ClF on clean Cu(111) (coverage 1.14 per nm², reacted: split into F (on Cu) and Cl (on Cu), 1 Cl-F bond opened) was studied in vdW-DF2, where its shortest Cl-Cu bond length between adsorbate and surface equals 2.45 angstrom.